First-principles data

| formula | system | method | remark | thermochemical threshold Eth(0 K) [eV] |
|---|---|---|---|---|
| the gas-phase dissociative electron attachment e⁻ + BBr3(NCMe) → BBr3⁻ + MeCN | NCMe: acetonitrile | r²SCAN-D4//ωB97X-D3(BJ) | not checked against measurements | -0.54 |
| gas-phase dissociative electron attachment e⁻ + CH3CF=CH2 → CH3CFCH⁻ (as loosely held pieces) + H | parent molecule: 2-fluoropropene | B2GP-PLYP-D3(BJ)//ωB97X-D3(BJ) | not checked against measurements | 2.73 |
| the gas-phase dissociative ionization e⁻ + ZnCl → Zn⁺ + Cl + 2 e⁻ | - | B2GP-PLYP-D3(BJ)//ωB97X-D3(BJ) | not checked against measurements | 11.39 |
| gas-phase dissociative electron attachment e⁻ + MoCpH(CO)3 → MoCp(CO)3 + H⁻ | - | ωB97M-V//ωB97X-D3(BJ) | not checked against measurements | 2.08 |
| the gas-phase dissociative electron attachment e⁻ + CF2ICF2I → CF2ICFI + F⁻ | parent molecule: tetrafluoro-1,2-diiodoethane | PBE0-D3(BJ)//ωB97X-D3(BJ) | not checked against measurements | 1.40 |
| ionizing electron–AsCl2(SH) collision producing AsCl2 + SH⁺ + 2e in the gas phase | - | r²SCAN-D4//ωB97X-D3(BJ) | not checked against measurements | 12.81 |
| gas-phase dissociative ionization e⁻ + PdCp(OH) → Pd(OH) + Cp⁺ + 2 e⁻ | - | r²SCAN-D4//ωB97X-D3(BJ) | not checked against measurements; a ground state's spin is unsure | 10.77 |
| gas-phase dissociative electron attachment e⁻ + EtCHO → CH2CHO⁻ + CH3 | parent molecule: propanal | ωB97M-V//ωB97X-D3(BJ) | not checked against measurements | 1.77 |
| the gas-phase ion-pair formation e⁻ + CHFI2 → CHI2⁺ + F⁻ + e⁻ | - | B2GP-PLYP-D3(BJ)//ωB97X-D3(BJ) | not checked against measurements | 8.68 |
| gas-phase dissociative ionization e⁻ + Rh(allyl)2 → Rh(allyl) + allyl⁺ + 2 e⁻ | - | r²SCAN-D4//ωB97X-D3(BJ) | not checked against measurements | 10.94 |
| the gas-phase ion-pair formation e⁻ + Hacnac → CH3NHC(CH2)CHC(O)CH3⁺ (rearranged) + H⁻ + e⁻ | parent molecule: 4-methylamino-3-penten-2-one | CCSD(T)//ωB97X-D3(BJ) | not checked against measurements | 10.10 |
| gas-phase ion-pair formation e⁻ + Zr(NMe2) → Zr⁺ + NMe2⁻ + e⁻ | - | CCSD(T)//ωB97X-D3(BJ) | not checked against measurements; a ground state's spin is unsure; an atom's spin-orbit lowering may be too small | 9.74 |